Cs3Ag2O4 (Cmcm) (compare: mixture) was studied in PBEsol against the same mixture, where its formation energy with respect to competing phases (PBEsol) equals -6 meV atom⁻¹.
Within r2SCAN+rVV10, the strontium hafnium selenide Sr2HfSe4 (Pbam) is found to have a relative mass loss Δm/m_0 for the first Se removal step of 11.8 %.
Within r2SCAN+rVV10, B2S2O9 (C2) is found to have a shear elastic modulus of 42 GPa and a modulus of elasticity of 94 GPa.
BaFe2TeSe2 (Pm) was studied in r2SCAN linear response, where its paramagnetic Curie temperature θ_p from linear-response theory equals 391 K.